Q: What does HSE06 give for the (110) surface of radium thallium tantalum oxide Ra$_2$TlTaO$_6$ (Fm$\bar{3}$m, No. 225) (9.0 Å slab)?
A: The conduction band minimum below the vacuum level is 4.6 eV.

Q: What does rMS-RPBEl give for the (001) PbBrI surface (Pnma, No. 62) (10.6 Å slab) (remark: doubtful: it includes the strain energy of another functional's geometry)?
A: The γ$_{surf}$ is 0.1 J m⁻².